First-principles data

DFT-r2SCAN predicts that the (10-10) Au3BaPd2 surface (space group P6/mmm, hexagonal) has a γ_surf of 1.1 J/m^2.

DFT-r2SCAN gives the (100) AgTe2Y surface (space group P-421m, tetragonal) a γ_surf of 0.5 J/m^2.

DFT-r2SCAN gives the (11-20) hcp Hf surface (space group P63/mmc, hexagonal) a γ_surf of 2.0 J/m^2.

DFT-r2SCAN predicts that the (001) surface of CuIn5Se4S4 (space group P-42m) has a γ_surf of 0.2 J/m^2.

DFT-r2SCAN predicts that the (213) surface of chalcopyrite ZnSnAs2 (space group I-42d) has a γ_surf of 0.8 J/m^2.

DFT-r2SCAN predicts that the (0001) surface of Pt3B (space group P6322) has a γ_surf of 1.5 J/m^2.

DFT-r2SCAN predicts that the (111) surface of V8N (space group P42/mnm) has a γ_surf of 3.0 J/m^2.

DFT-r2SCAN predicts that the (10-12) Cu2SnZr surface (space group P63/mmc, hexagonal) has a γ_surf of 1.5 J/m^2.